CsLiAg2Te2 (space group P-3m1) by LDA => volume per atom 27.0 Å3/atom
ScMoN3 (scandium molybdenum nitride) (space group #40), +4.5% biaxial strain in the (100) plane by r2SCAN+rVV10 => volume per atom 13.6 Å3/atom